Computed values

gaseous InMe(NiPr2), name: (diisopropylamido)(methyl)indium by binary-encounter-Bethe (BEB) theory on Hartree-Fock orbitals with an ωB97M-V threshold (remark: not checked against measurements) → electron-impact TICS at 8 eV 0.245 Å², electron-impact TICS at 10 eV 0.836 Å², electron-impact TICS at 12 eV 1.65 Å², electron-impact TICS at 15 eV 3.68 Å², electron-impact TICS at 20 eV 9.12 Å², electron-impact TICS at 30 eV 17.0 Å²
gaseous Ga(NEtMe)3, name: tris(ethylmethylamido)gallium by binary-encounter-Bethe (BEB) theory on Hartree-Fock orbitals with an ωB97M-V threshold (remark: not checked against measurements) → electron-impact TICS at 8 eV 0.0818 Å², electron-impact TICS at 10 eV 0.677 Å², electron-impact TICS at 12 eV 1.61 Å², electron-impact TICS at 15 eV 4.10 Å², electron-impact TICS at 20 eV 11.0 Å², electron-impact TICS at 30 eV 21.8 Å²
gaseous Rh(C2H4)2, name: bis(ethylene)rhodium by binary-encounter-Bethe (BEB) theory on Hartree-Fock orbitals with an ωB97M-V threshold (remark: not checked against measurements; Hartree-Fock's electronic state may differ from DFT's) → electron-impact TICS at 8 eV 0.0815 Å², electron-impact TICS at 10 eV 0.609 Å², electron-impact TICS at 12 eV 1.76 Å², electron-impact TICS at 15 eV 3.75 Å², electron-impact TICS at 20 eV 7.28 Å², electron-impact TICS at 30 eV 12.3 Å²
gaseous ScCp2, name: bis(cyclopentadienyl)scandium by binary-encounter-Bethe (BEB) theory on Hartree-Fock orbitals with an ωB97M-V threshold (remark: not checked against measurements; Hartree-Fock's electronic state may differ from DFT's) → electron-impact TICS at 8 eV 0.459 Å², electron-impact TICS at 10 eV 1.74 Å², electron-impact TICS at 12 eV 3.50 Å², electron-impact TICS at 15 eV 6.02 Å², electron-impact TICS at 20 eV 11.2 Å², electron-impact TICS at 30 eV 18.7 Å²
gaseous SnMe(NMe2)2, name: bis(dimethylamido)(methyl)tin by binary-encounter-Bethe (BEB) theory on Hartree-Fock orbitals with an ωB97M-V threshold (remark: not checked against measurements; its ionization threshold is unsure) → electron-impact TICS at 8 eV 0.226 Å², electron-impact TICS at 10 eV 0.805 Å², electron-impact TICS at 12 eV 1.75 Å², electron-impact TICS at 15 eV 3.66 Å², electron-impact TICS at 20 eV 8.52 Å², electron-impact TICS at 30 eV 15.6 Å²
gaseous YF2, name: yttrium difluoride by binary-encounter-Bethe (BEB) theory on Hartree-Fock orbitals with an ωB97M-V threshold (remark: not checked against measurements; Hartree-Fock's electronic state may differ from DFT's) → electron-impact TICS at 8 eV 0.546 Å², electron-impact TICS at 10 eV 1.18 Å², electron-impact TICS at 12 eV 1.66 Å², electron-impact TICS at 15 eV 2.13 Å², electron-impact TICS at 20 eV 3.04 Å², electron-impact TICS at 30 eV 4.43 Å²
gaseous Si(iPr)3, name: triisopropylsilicon by binary-encounter-Bethe (BEB) theory on Hartree-Fock orbitals with an ωB97M-V threshold (remark: not checked against measurements) → electron-impact TICS at 8 eV 0.300 Å², electron-impact TICS at 10 eV 0.746 Å², electron-impact TICS at 12 eV 1.49 Å², electron-impact TICS at 15 eV 3.68 Å², electron-impact TICS at 20 eV 9.84 Å², electron-impact TICS at 30 eV 18.9 Å²
gaseous Ir(EtCp)2, name: bis(ethylcyclopentadienyl)iridium by binary-encounter-Bethe (BEB) theory on Hartree-Fock orbitals with an ωB97M-V threshold (remark: not checked against measurements; Hartree-Fock's electronic state may differ from DFT's) → electron-impact TICS at 8 eV 0.998 Å², electron-impact TICS at 10 eV 2.11 Å², electron-impact TICS at 12 eV 4.07 Å², electron-impact TICS at 15 eV 7.65 Å², electron-impact TICS at 20 eV 15.6 Å², electron-impact TICS at 30 eV 27.3 Å²
gaseous MnCl(CO), name: carbonylchloromanganese by binary-encounter-Bethe (BEB) theory on Hartree-Fock orbitals with an ωB97M-V threshold (remark: not checked against measurements; Hartree-Fock's electronic state may differ from DFT's) → electron-impact TICS at 8 eV 0.0312 Å², electron-impact TICS at 10 eV 0.237 Å², electron-impact TICS at 12 eV 0.425 Å², electron-impact TICS at 15 eV 1.33 Å², electron-impact TICS at 20 eV 3.15 Å², electron-impact TICS at 30 eV 5.88 Å²
gaseous MoOCl(NEtMe), name: chloro(ethylmethylamido)oxomolybdenum by binary-encounter-Bethe (BEB) theory on Hartree-Fock orbitals with an ωB97M-V threshold (remark: not checked against measurements; its ionization threshold is unsure; Hartree-Fock's electronic state may differ from DFT's; a ground state's spin is unsure) → electron-impact TICS at 8 eV 0.0133 Å², electron-impact TICS at 10 eV 0.201 Å², electron-impact TICS at 12 eV 0.531 Å², electron-impact TICS at 15 eV 1.97 Å², electron-impact TICS at 20 eV 5.80 Å², electron-impact TICS at 30 eV 11.6 Å²
gaseous LaS, name: lanthanum monosulfide by binary-encounter-Bethe (BEB) theory on Hartree-Fock orbitals with an ωB97M-V threshold (remark: not checked against measurements; Hartree-Fock's electronic state may differ from DFT's) → electron-impact TICS at 8 eV 1.54 Å², electron-impact TICS at 10 eV 3.37 Å², electron-impact TICS at 12 eV 5.44 Å², electron-impact TICS at 15 eV 7.75 Å², electron-impact TICS at 20 eV 10.0 Å², electron-impact TICS at 30 eV 12.0 Å²
gaseous Mo(CO)2(CNMe), name: dicarbonyl(methyl isocyanide)molybdenum by binary-encounter-Bethe (BEB) theory on Hartree-Fock orbitals with an ωB97M-V threshold (remark: not checked against measurements; Hartree-Fock's electronic state may differ from DFT's) → electron-impact TICS at 8 eV 0.385 Å², electron-impact TICS at 10 eV 1.67 Å², electron-impact TICS at 12 eV 2.81 Å², electron-impact TICS at 15 eV 4.40 Å², electron-impact TICS at 20 eV 7.76 Å², electron-impact TICS at 30 eV 13.0 Å²
gaseous CuCp(thf), name: (cyclopentadienyl)(tetrahydrofuran)copper by binary-encounter-Bethe (BEB) theory on Hartree-Fock orbitals with an ωB97M-V threshold (remark: not checked against measurements; Hartree-Fock's electronic state may differ from DFT's) → electron-impact TICS at 8 eV 0.545 Å², electron-impact TICS at 10 eV 1.56 Å², electron-impact TICS at 12 eV 2.44 Å², electron-impact TICS at 15 eV 4.29 Å², electron-impact TICS at 20 eV 8.63 Å², electron-impact TICS at 30 eV 15.9 Å²
gaseous Ga(C5Me5)Me2, name: dimethyl(pentamethylcyclopentadienyl)gallium by binary-encounter-Bethe (BEB) theory on Hartree-Fock orbitals with an ωB97M-V threshold (remark: not checked against measurements) → electron-impact TICS at 8 eV 0.387 Å², electron-impact TICS at 10 eV 1.50 Å², electron-impact TICS at 12 eV 2.70 Å², electron-impact TICS at 15 eV 5.22 Å², electron-impact TICS at 20 eV 12.4 Å², electron-impact TICS at 30 eV 22.8 Å²
gaseous TiCpMe, name: (cyclopentadienyl)(methyl)titanium by binary-encounter-Bethe (BEB) theory on Hartree-Fock orbitals with an ωB97M-V threshold (remark: not checked against measurements; Hartree-Fock's electronic state may differ from DFT's) → electron-impact TICS at 8 eV 0.258 Å², electron-impact TICS at 10 eV 0.834 Å², electron-impact TICS at 12 eV 2.01 Å², electron-impact TICS at 15 eV 3.87 Å², electron-impact TICS at 20 eV 7.64 Å², electron-impact TICS at 30 eV 12.9 Å²
gaseous RuCp2, name: bis(cyclopentadienyl)ruthenium by binary-encounter-Bethe (BEB) theory on Hartree-Fock orbitals with an ωB97M-V threshold (remark: not checked against measurements; Hartree-Fock's electronic state may differ from DFT's) → electron-impact TICS at 8 eV 0.403 Å², electron-impact TICS at 10 eV 1.73 Å², electron-impact TICS at 12 eV 3.67 Å², electron-impact TICS at 15 eV 6.56 Å², electron-impact TICS at 20 eV 12.2 Å², electron-impact TICS at 30 eV 20.3 Å²
gaseous SiMe(OMe)2, name: dimethoxo(methyl)silicon by binary-encounter-Bethe (BEB) theory on Hartree-Fock orbitals with an ωB97M-V threshold (remark: not checked against measurements) → electron-impact TICS at 8 eV 0.115 Å², electron-impact TICS at 10 eV 0.434 Å², electron-impact TICS at 12 eV 0.705 Å², electron-impact TICS at 15 eV 1.67 Å², electron-impact TICS at 20 eV 4.43 Å², electron-impact TICS at 30 eV 9.01 Å²
gaseous GaH(AsH3), name: (arsine)hydridogallium by binary-encounter-Bethe (BEB) theory on Hartree-Fock orbitals with an ωB97M-V threshold (remark: not checked against measurements) → electron-impact TICS at 8 eV 0.0460 Å², electron-impact TICS at 10 eV 0.733 Å², electron-impact TICS at 12 eV 1.61 Å², electron-impact TICS at 15 eV 2.96 Å², electron-impact TICS at 20 eV 5.34 Å², electron-impact TICS at 30 eV 7.95 Å²
gaseous Mo(MeCp)(CO), name: carbonyl(methylcyclopentadienyl)molybdenum by binary-encounter-Bethe (BEB) theory on Hartree-Fock orbitals with an ωB97M-V threshold (remark: not checked against measurements; Hartree-Fock's electronic state may differ from DFT's; a ground state's spin is unsure) → electron-impact TICS at 8 eV 0.477 Å², electron-impact TICS at 10 eV 1.39 Å², electron-impact TICS at 12 eV 2.83 Å², electron-impact TICS at 15 eV 4.87 Å², electron-impact TICS at 20 eV 9.16 Å², electron-impact TICS at 30 eV 15.6 Å²
gaseous FeCp(NH2), name: amido(cyclopentadienyl)iron by binary-encounter-Bethe (BEB) theory on Hartree-Fock orbitals with an ωB97M-V threshold (remark: not checked against measurements; its ionization threshold is unsure; Hartree-Fock's electronic state may differ from DFT's) → electron-impact TICS at 8 eV 0.0315 Å², electron-impact TICS at 10 eV 0.550 Å², electron-impact TICS at 12 eV 1.53 Å², electron-impact TICS at 15 eV 3.00 Å², electron-impact TICS at 20 eV 6.21 Å², electron-impact TICS at 30 eV 11.1 Å²
gaseous Ga(C5Me5)Me, name: methyl(pentamethylcyclopentadienyl)gallium by binary-encounter-Bethe (BEB) theory on Hartree-Fock orbitals with an ωB97M-V threshold (remark: not checked against measurements) → electron-impact TICS at 8 eV 0.518 Å², electron-impact TICS at 10 eV 1.76 Å², electron-impact TICS at 12 eV 3.04 Å², electron-impact TICS at 15 eV 5.37 Å², electron-impact TICS at 20 eV 11.8 Å², electron-impact TICS at 30 eV 21.1 Å²
gaseous IrCp(PF3), name: (cyclopentadienyl)(trifluorophosphine)iridium by binary-encounter-Bethe (BEB) theory on Hartree-Fock orbitals with an ωB97M-V threshold (remark: not checked against measurements; Hartree-Fock's electronic state may differ from DFT's; a ground state's spin is unsure) → electron-impact TICS at 8 eV 0.114 Å², electron-impact TICS at 10 eV 0.674 Å², electron-impact TICS at 12 eV 1.60 Å², electron-impact TICS at 15 eV 3.39 Å², electron-impact TICS at 20 eV 6.92 Å², electron-impact TICS at 30 eV 13.2 Å²
gaseous Rh(CNMe), name: (methyl isocyanide)rhodium by binary-encounter-Bethe (BEB) theory on Hartree-Fock orbitals with an ωB97M-V threshold (remark: not checked against measurements; Hartree-Fock's electronic state may differ from DFT's) → electron-impact TICS at 8 eV 0.409 Å², electron-impact TICS at 10 eV 0.944 Å², electron-impact TICS at 12 eV 1.74 Å², electron-impact TICS at 15 eV 3.08 Å², electron-impact TICS at 20 eV 5.32 Å², electron-impact TICS at 30 eV 8.61 Å²
gaseous [Al(NMe2)3]2, name: tris(dimethylamido)aluminium dimer by binary-encounter-Bethe (BEB) theory on Hartree-Fock orbitals with an ωB97M-V threshold (remark: not checked against measurements) → electron-impact TICS at 8 eV 0.143 Å², electron-impact TICS at 10 eV 1.11 Å², electron-impact TICS at 12 eV 2.59 Å², electron-impact TICS at 15 eV 6.43 Å², electron-impact TICS at 20 eV 16.9 Å², electron-impact TICS at 30 eV 33.3 Å²
gaseous ZrF(NH2), name: amidofluorozirconium by binary-encounter-Bethe (BEB) theory on Hartree-Fock orbitals with an ωB97M-V threshold (remark: not checked against measurements; Hartree-Fock's electronic state may differ from DFT's; a ground state's spin is unsure) → electron-impact TICS at 8 eV 0.418 Å², electron-impact TICS at 10 eV 1.07 Å², electron-impact TICS at 12 eV 1.76 Å², electron-impact TICS at 15 eV 2.72 Å², electron-impact TICS at 20 eV 4.29 Å², electron-impact TICS at 30 eV 6.40 Å²
gaseous HfMeCl, name: chloro(methyl)hafnium by binary-encounter-Bethe (BEB) theory on Hartree-Fock orbitals with an ωB97M-V threshold (remark: not checked against measurements; Hartree-Fock's electronic state may differ from DFT's) → electron-impact TICS at 8 eV 0.242 Å², electron-impact TICS at 10 eV 0.974 Å², electron-impact TICS at 12 eV 1.69 Å², electron-impact TICS at 15 eV 3.21 Å², electron-impact TICS at 20 eV 6.00 Å², electron-impact TICS at 30 eV 9.18 Å²
gaseous As(NMe2)3, name: tris(dimethylamino)arsine by binary-encounter-Bethe (BEB) theory on Hartree-Fock orbitals with an ωB97M-V threshold (remark: not checked against measurements) → electron-impact TICS at 8 eV 0.0774 Å², electron-impact TICS at 10 eV 0.706 Å², electron-impact TICS at 12 eV 1.72 Å², electron-impact TICS at 15 eV 3.84 Å², electron-impact TICS at 20 eV 9.33 Å², electron-impact TICS at 30 eV 17.9 Å²
gaseous Ir(chd), name: (1,3-cyclohexadiene)iridium by binary-encounter-Bethe (BEB) theory on Hartree-Fock orbitals with an ωB97M-V threshold (remark: not checked against measurements; Hartree-Fock's electronic state may differ from DFT's) → electron-impact TICS at 8 eV 0.550 Å², electron-impact TICS at 10 eV 1.15 Å², electron-impact TICS at 12 eV 2.39 Å², electron-impact TICS at 15 eV 4.70 Å², electron-impact TICS at 20 eV 8.89 Å², electron-impact TICS at 30 eV 14.9 Å²
gaseous WS, name: tungsten monosulfide by binary-encounter-Bethe (BEB) theory on Hartree-Fock orbitals with an ωB97M-V threshold (remark: not checked against measurements; its ionization threshold is unsure; Hartree-Fock's electronic state may differ from DFT's; a ground state's spin is unsure) → electron-impact TICS at 8 eV 0.0798 Å², electron-impact TICS at 10 eV 0.538 Å², electron-impact TICS at 12 eV 1.24 Å², electron-impact TICS at 15 eV 2.97 Å², electron-impact TICS at 20 eV 5.22 Å², electron-impact TICS at 30 eV 7.62 Å²
gaseous BiS, name: bismuth monosulfide by binary-encounter-Bethe (BEB) theory on Hartree-Fock orbitals with an ωB97M-V threshold (remark: not checked against measurements) → electron-impact TICS at 8 eV 0.0254 Å², electron-impact TICS at 10 eV 0.589 Å², electron-impact TICS at 12 eV 1.64 Å², electron-impact TICS at 15 eV 3.45 Å², electron-impact TICS at 20 eV 5.59 Å², electron-impact TICS at 30 eV 7.89 Å²
gaseous HfH2, name: hafnium dihydride by binary-encounter-Bethe (BEB) theory on Hartree-Fock orbitals with an ωB97M-V threshold (remark: not checked against measurements; Hartree-Fock's electronic state may differ from DFT's; spin-contaminated) → electron-impact TICS at 8 eV 0.241 Å², electron-impact TICS at 10 eV 0.951 Å², electron-impact TICS at 12 eV 1.73 Å², electron-impact TICS at 15 eV 3.14 Å², electron-impact TICS at 20 eV 4.84 Å², electron-impact TICS at 30 eV 6.43 Å²
gaseous SbEt2, name: diethylantimony by binary-encounter-Bethe (BEB) theory on Hartree-Fock orbitals with an ωB97M-V threshold (remark: not checked against measurements) → electron-impact TICS at 8 eV 0.139 Å², electron-impact TICS at 10 eV 0.812 Å², electron-impact TICS at 12 eV 1.84 Å², electron-impact TICS at 15 eV 3.53 Å², electron-impact TICS at 20 eV 7.16 Å², electron-impact TICS at 30 eV 12.1 Å²